Calculated properties

Fe4Ni3 [#160] | EAM (force field) (remark: without LO-TO splitting) | highest zone-center phonon 444 cm-1
MgPd3Au3 [#176] | PBEsol (remark: without LO-TO splitting) | highest zone-center phonon 260 cm-1
Cs5HF4 [#87] | PET-MAD-S 1.6 (machine-learned potential) (remark: without LO-TO splitting) | highest zone-center phonon 537 cm-1
HfWO4 [I41md] | PBEsol (remark: without LO-TO splitting) | highest zone-center phonon 725 cm-1
SrSnF6 [#225] | PBEsol (remark: without LO-TO splitting) | highest zone-center phonon 597 cm-1
Cd2Zn3S4Se [I-4m2] | Stillinger-Weber (force field) (remark: without LO-TO splitting) | highest zone-center phonon 448 cm-1
Ba2IrNiZn6 [#166] | PBEsol (remark: without LO-TO splitting) | highest zone-center phonon 309 cm-1
BaPd2Ge [R-3m] | PBEsol (remark: without LO-TO splitting) | highest zone-center phonon 205 cm-1
La4N2SSe2 [#12] | PBEsol (remark: without LO-TO splitting) | highest zone-center phonon 559 cm-1
Sn2SiGe3 [#119] | PET-OMat-S (machine-learned potential) (remark: without LO-TO splitting) | highest zone-center phonon 340 cm-1
Ti5Co [#194] | PBEsol (remark: without LO-TO splitting) | highest zone-center phonon 351 cm-1
WCo4Al [P-3m1] | EAM (force field) (remark: without LO-TO splitting) | highest zone-center phonon 405 cm-1